Computed values

methyl-terminated amorphous SiO2 with residual OH (2.8 Si-CH3 and 1.4 OH per nm²), a model of SiOCH, tris(dimethylamino)silane adsorbed on a full inhibitor layer of (dimethylamino)trimethylsilane (bound by SiMe3(NMe2) + H* → SiC3H9* + C2H7N; 0.7 per nm²), simulation cell cross-section 1.45 nm²
functional: ωB97M-V//r²SCAN+rVV10
remark: not checked against measurements; one patch of a glass that a learned potential made; the slab may have a lower form
molecular adsorption energy (negative if bound): -0.84 eV

bare TiN(100), tricarbonyl(trimethylenemethane)ruthenium adsorbed on a full inhibitor layer of CF3C2H4SH (bound by CF3C2H4SH → C3H4SF3* + ½ H2; 5.6 per nm²), less one molecule per cell,, 1.78 nm² cell
functional: r²SCAN+rVV10
remark: not checked against measurements; its electronic state is in doubt
molecular adsorption energy (negative if bound): -0.64 eV

amorphous Al2O3 with 7.2 OH per nm², MoCl5 adsorbed on a full inhibitor layer of benzoic acid (bound by PhCOOH + OH* → C7H5O2* + H2O; 4.5 per nm²), 1.11 nm² cell
functional: r²SCAN+rVV10
remark: not checked against measurements; one patch of a glass that a learned potential made; the slab has a lower form
molecular adsorption energy (negative if bound): -0.54 eV

clean ruthenium (0001) surface, tricarbonyl(trimethylenemethane)ruthenium adsorbed on a full inhibitor layer of butyltrihydroxysilane (bound by Si(nBu)(OH)3 → SiC4H11O3* + ½ H2; 5.1 per nm²), simulation cell cross-section 1.57 nm²
functional: optB88-vdW//r²SCAN+rVV10
remark: not checked against measurements
molecular adsorption energy (negative if bound): -0.54 eV

clean tungsten (110) surface, Si2Cl6 adsorbed on a full inhibitor layer of aniline (bound by aniline → C6H6N* + ½ H2; 2.7 per nm²), less one molecule per cell,, simulation cell cross-section 1.48 nm²
functional: optB88-vdW//r²SCAN+rVV10
remark: not checked against measurements
molecular adsorption energy (negative if bound): -0.91 eV

clean copper (111) surface, H2O adsorbed on a full inhibitor layer of benzenethiol (bound by PhSH → C6H5S* + ½ H2; 5.4 per nm²), simulation cell cross-section 1.48 nm²
functional: optB88-vdW//r²SCAN+rVV10
remark: r2SCAN+rVV10 missed its lab check on layers' densities and losses; includes a rearrangement of the surface
molecular adsorption energy (negative if bound): 0.11 eV

clean iridium (111) surface, MoO2Cl2 adsorbed on a full inhibitor layer of aniline (bound by aniline → aniline*; 1.3 per nm²), simulation cell cross-section 1.59 nm²
functional: optB88-vdW//r²SCAN+rVV10
remark: not checked against measurements
molecular adsorption energy (negative if bound): -2.33 eV

model ruthenium native oxide, disordered RuO2 on Ru(0001), OH density 3.8 per nm², tetrakis(dimethylamido)hafnium adsorbed on a full inhibitor layer of 3-hexyne (bound by hexyne → C6H10*; 0.6 per nm²), simulation cell cross-section 1.57 nm²
functional: r²SCAN+rVV10
remark: not checked against measurements; one patch of a glass that a learned potential made
molecular adsorption energy (negative if bound): -3.25 eV

amine-functionalized monoclinic HfO2(001) bearing 3.8 bridging NH2 and 3.8 bridging OH groups per square nanometer, HfCl4 adsorbed on a full inhibitor layer of butanethiol (bound by BuSH + NH2* → C4H9S* + NH3; 3.8 per nm²), simulation cell cross-section 1.06 nm²
functional: r²SCAN+rVV10
remark: not checked against measurements; the slab has a lower form
molecular adsorption energy (negative if bound): -0.35 eV

hydroxylated hexagonal La2O3(0001), with 10.0 OH per nm², bis(ethylcyclopentadienyl)ruthenium adsorbed, 1.20 nm² cell
functional: HSE06-D3(BJ)//r²SCAN+rVV10
remark: not checked against measurements; the slab has a lower form; the surface has many forms, and lower ones may exist
molecular adsorption energy (negative if bound): -1.25 eV

amorphous MoO3 with 4.1 OH per nm² (a model of molybdenum's native oxide), H2O adsorbed on a full inhibitor layer of bis(dimethylamino)dimethylsilane (bound by SiMe2(NMe2)2 + H* → SiC4H12N* + C2H7N; 2.0 per nm²), 1.46 nm² cell
functional: HSE06-D3(BJ)//r²SCAN+rVV10
remark: r2SCAN+rVV10 missed its lab check on layers' densities and losses; one patch of a glass that a learned potential made
molecular adsorption energy (negative if bound): -0.81 eV

Mo(110) with a (2×1) overlayer of 0.5 ML O in threefold hollow sites, HfCl4 adsorbed on a full inhibitor layer of aniline (bound by aniline → C6H6N* + ½ H2; 3.9 per nm²), simulation cell cross-section 1.82 nm²
functional: optB88-vdW//r²SCAN+rVV10
remark: not checked against measurements
molecular adsorption energy (negative if bound): -0.64 eV